Computed values

When the second transition state in the aqueous cleavage of the Ti-N bond of Ti(NH2)3-NHTi(NH2)3 (a cluster model of a nitrogen-rich nitride of Ti) by H3PO4 (3 further explicit waters, etchant at 1 mol/L, a path on which the metal first binds the new group; at this point: Ti-O forms and Ti-N breaks) is calculated with ωB97M-V/SMD//B3LYP-D4, the Ti-N Wiberg bond order (bond to the leaving group) is 0.04, the intrinsic atomic orbital (IAO) charge on the Ti center is 1.37 e and the charge of the departing N atom in the intrinsic atomic orbital basis is -0.94 e.